Boltzmann equation in r2SCAN, with Cd's mass set to 200.6 predicts that Cu2CdSiTe4 (I-4) (temperature: 300, mass of: Cd, mass: 200.6) has a share of the lattice thermal conductivity that is tunnelling between modes at 300 K by the Boltzmann equation in r2SCAN, with one element's mass changed of 2.43 %, a share of the heat-carrying phonons' scattering that is by four-phonon collisions at 300 K by the Boltzmann equation in r2SCAN, with one element's mass changed of 11.9 %, a free path beyond which half of the heat is carried at 300 K by the Boltzmann equation in r2SCAN, with one element's mass changed of 104.8 nm, a lattice thermal conductivity along a at 300 K by the Boltzmann equation in r2SCAN, with one element's mass changed of 2.93 W/(m K), a lattice thermal conductivity along b at 300 K by the Boltzmann equation in r2SCAN, with one element's mass changed of 2.93 W/(m K) and a lattice thermal conductivity along c at 300 K by the Boltzmann equation in r2SCAN, with one element's mass changed of 2.57 W/(m K). r2SCAN+U predicts that the (0001) trigonal Mn2CoRbO6 surface (No. 162) has a surface energy of 0.42 J/m². DFT-PBEsol gives tetragonal InCuMg2 (No. 123) a volume of 18.7 Å³ per atom. DFT-r2SCAN gives the (001) monoclinic Ni6CuO12 surface (No. 12) a surface energy of 0.05 J/m². DFT-PBEsol gives the (0001) rhombohedral Al4ZnNi surface (No. 166) (non-spin-polarized) a work function of 4.16 eV. DFT-r2SCAN predicts that Sc5Ga2Al13 (P4/m) (spin-orbit: if heavy) has a resistivity at 300 K of a square wire 8 nm wide in r2SCAN, with any correction for spin-orbit coupling of 26.0 μΩ cm. DFT-r2SCAN gives orthorhombic BaMgTe2O6 (No. 62) a formation energy of -2.01 eV per atom. DFT-r2SCAN gives the (01-12) surface of RbPbF3 (R3c) (another cut) a surface energy of 0.22 J/m². DFT-r2SCAN gives tetragonal V3Hg2AgSr2O12 (No. 142) a shear modulus of 19 GPa and a Young's modulus of 53 GPa. DFT-r2SCAN predicts that CrFe3Si4 (Im-3m) has a largest atomic moment of 1.00 μB, a magnetisation of 0.19 T, a size of the spin polarisation at Fermi level of 64 % and a lead of parallel spins over the best other order of 18 meV per magnetic atom. DFT-r2SCAN predicts that Ga3Na4Si3O12Br sodalite has a density of 2.99 g/cm³, an energy above competing phases of -13 meV/atom and a cohesive energy of 5.18 eV/atom. phonons alone in PBEsol, at 300 K, with spin-orbit coupling predicts that rhombohedral ZrHf2B2C2 (No. 160) has a phonon-limited resistivity at 300 K, with spin-orbit coupling of 11.07 μΩ cm and a mean free path of electrons at 300 K, with spin-orbit coupling of 24.6 nm.